Computed values

Q: What does RPBE give for copper occupying nickel sites at a Σ7 (321)/[-111] symmetrical tilt boundary in NiAl with the CsCl structure (solute coverage of 1.09 nm⁻²) (remark: not checked against measurements)?
A: The E_seg at the most stable site vs. the same site type in bulk NiAl (negative if bound) is -0.28 eV.